DFT results

N12-SX run on MgHfIrGa (space group No. 216) finished: atomic volume = 17 Å³ per atom
PET-OMat-S (machine-learned potential) run on La4SnSeS2 (space group No. 119) finished: bulk elastic modulus = 64 GPa
BLYP run on ZrPt2O6 (space group No. 162) finished: electron effective mass = 0.87 m₀
DFT (PBEsol) run on PdCu3 (space group No. 63) finished: bulk resistivity at room temperature = 3 micro-ohm cm
HSEsol+SOC run on SrSF (space group No. 12) finished: bulk elastic modulus = 52 GPa
HSE06+BSE run on Ca2MgF6 (space group I4/mmm) finished: lowest direct exciton binding energy = 1.321 eV, optical gap (lowest bright exciton) = 7.515 eV, n at 589 nm including e–h interaction = 1.528
r2SCAN+rVV10 run on WTe2O8 (space group No. 164) finished: volumetric mass density = 6.791 g/cm^3, lattice parameter a = 6.098 Å, ⟨d⟩ from the Te site to its 4 NNs = 1.926 Å
WC run on In2AlGaS4 (space group No. 5) finished: harmonic average of the effective mass of holes over crystal directions = 0.490 m₀